Computed values

Vacancy-assisted Ta migration in platinum dialuminide (Fm3̄m, no. 225) (on Al's site, paired with a vacancy of Al) was studied in PBEsol on r2SCAN geometries (remark: not checked against measurements; activation energies built on it missed their lab check), where its migration barrier in all three dimensions equals 1.37 eV and its energy of the highest solute–vacancy exchange transition state above the lowest-energy solute–vacancy pair equals 1.37 eV. Within HISS, an O vacancy with added S near the interface of SiO2 on Si0.75Ge0.25(001) strained to Si (0.3 Å into the Si0.75Ge0.25 from interface 1) (remark: one site in one model; not checked against measurements) is found to have a S binding energy at fixed charge state q = 0 (free-atom reference, positive = bound) of 4.84 eV, a binding energy of S in the p-type limit (E_F at the Si₀.₇₅Ge₀.₂₅ VBM, free-atom reference, positive if bound) of 4.84 eV, an energy released on binding a free S atom with the Fermi level in the middle of the Si₀.₇₅Ge₀.₂₅ band gap of 4.84 eV and an energy gain on capture of a neutral S atom from vacuum (Fermi level at the Si₀.₇₅Ge₀.₂₅ conduction-band minimum, positive if exothermic) of 4.84 eV. A Cl_N center in cubic boron nitride (neutral, 1e20 defects/cm³) was studied in HSE06 (partly with r2SCAN force constants) + T-matrix and Boltzmann transport (remark: the same calculation in r2SCAN missed its lab check; from a small supercell, whose images affect the defect strongly), where its average phonon-defect scattering rate at 3 THz due to the mass difference only equals 0.066 ns⁻¹, its average phonon-defect scattering rate at 4 THz due to the mass difference only equals 0.23 ns⁻¹, its average phonon-defect scattering rate at 6 THz due to the mass difference only equals 1.4 ns⁻¹, its average phonon-defect scattering rate at 8 THz due to the mass difference only equals 6.6 ns⁻¹, its average phonon-defect scattering rate at 12 THz due to the mass difference only equals 94 ns⁻¹ and its average phonon-defect scattering rate at 16 THz due to the mass difference only equals 84 ns⁻¹. HCOOH(a) → COOH(a) + H(a) on Ru(0001) precovered with 2.9 trimethylenemethane/nm² (1.02 nm² cell, tmm: trimethylenemethane) was studied in harmonic transition-state theory on RPBE//rev-vdW-DF2 (remark: the barrier may be far too high, as the top wasn't joined to the reactant; no saddle, as the path falls straight to the products; the reactant is unbound in this method, so this means little), where its log10(k_f/s⁻¹) at 200 °C equals 9.9, its log10(k_f/s⁻¹) at 300 °C equals 10.4 and its log10(k_f/s⁻¹) at 400 °C equals 10.8. The (P_N–Beᵢ) defect complex in wurtzite gallium mononitride (charge +2, Cs symmetry, local vibrational mode: the 3rd highest of 6, mostly of atoms other than the defect's Be, in a phonon gap) was studied in HSE06 at r2SCAN's lattice (remark: its lab check passed, but had no case like this), where its mode frequency (harmonic) equals 503 cm⁻¹. One impact of a neutral 25 eV Ne atom on bare W(110) (incident along the normal, on a line that passes 0.87 Å from W at the top and 0.84 Å from W 2.1 Å below the top, slab at 0 K, depths below the host's highest atom, negative above it) was studied in r2SCAN molecular dynamics (remark: one trajectory, not a mean), where its potential energy gain after 107.9 fs equals 4.30 eV and its potential energy gain after 233.9 fs equals 3.01 eV. Within transition-state theory with Eckart tunneling on PW6B95-D3(BJ)//ωB97X-D3(BJ), the gas-phase ligand exchange Ni(CH2CHCH2)Cp + SiH2I2 → NiCpI + SiH2ICH2CHCH2 (remark: not checked against measurements; needs a change of spin, so may be far slower; another path, which needs no crossing of spins, may set the rate) is found to have a log10 of the triplet-channel high-pressure limiting rate coefficient in cm³ molecule⁻¹ s⁻¹ at 100 °C of -24.6, a log10 of the triplet-channel high-pressure limiting rate coefficient in cm³ molecule⁻¹ s⁻¹ at 200 °C of -22.5, a log10 of the triplet-channel high-pressure limiting rate coefficient in cm³ molecule⁻¹ s⁻¹ at 300 °C of -21.1 and a log10 of the triplet-channel high-pressure limiting rate coefficient in cm³ molecule⁻¹ s⁻¹ at 400 °C of -20.1. Tc on Al's site in α-Al2O3 (R-3c) (in its lowest form at each charge) was studied in HSE06 hybrid DFT (remark: the supercell may bias an open shell's anisotropy; not checked against measurements), where its change in defect formation energy at -1.5% volumetric strain under hydrostatic deformation, charge state +1, Fermi level at the VBM equals 172 meV, its change in defect formation energy at +1.5% volumetric strain under hydrostatic deformation, charge state +1, Fermi level at the VBM equals -164 meV, its formation energy at -2% (001) biaxial strain relative to the unstrained crystal, charge state +1, Fermi level at the valence band maximum equals 417 meV, its formation energy at +2% (001) biaxial strain relative to the unstrained crystal, charge state +1, Fermi level at the valence band maximum equals -188 meV, its E_form(ε = -1%) − E_form(ε = 0), uniaxial σ ∥ [100], q = +1, E_F = E_V, lowest-energy orientation equals 73 meV and its E_form(ε = +1%) − E_form(ε = 0), uniaxial σ ∥ [100], q = +1, E_F = E_V, lowest-energy orientation equals -33 meV.